DFT results

a-InGaZnO (In:Ga:Zn = 1:4:1), O atom (bonded to 1 In and 2 Ga; 3.22 Å from the defect) at an O vacancy holding one H (charge -1; as H on metal; the missing O was bonded to 1 In, 1 Ga and 1 Zn; nearest metals Ga at 1.5 Å, In at 1.8 Å, Zn at 2.3 Å, In at 3.4 Å and Ga at 3.6 Å) | r2SCAN (remark: such values missed their lab check; a learned potential made the glass; metals trap two of the electrons, and in HSE06 such forms are almost never as stable as charge +1) | oxygen-17 quadrupolar coupling C_Q 6.33 MHz | η (EFG) 0.22
amorphous In-Ga-O with In:Ga = 1:2, O atom (bonded to 1 In and 2 Ga; 2.88 Å from the defect) at interstitial H (charge -1; as H on metal; nearest metals Ga at 1.8 Å, In at 2.1 Å, In at 2.4 Å, In at 3.3 Å and Ga at 3.5 Å) | r2SCAN (remark: such values missed their lab check; a learned potential made the glass; usually not the lowest form at this charge; includes a lasting rearrangement of the glass) | oxygen-17 quadrupolar coupling C_Q 3.67 MHz | η (EFG) 0.89